Computed values

Calculations on monoclinic PtNi$_3$GeSi$_3$ in Pm with DFT-PBE yield a lattice constant a of 5.348 Å, a lattice constant b of 3.453 Å, a lattice constant c of 5.810 Å, a density of 8.173 g/cm³, a mean distance to the nearest neighbour of 2.340 Å and a β of the conventional cell of 90.14 °.
Calculations on MgGeHf2O6 in R3 with rev-vdW-DF2 yield a hole mass (harmonic mean over directions) of 5.186 m_e.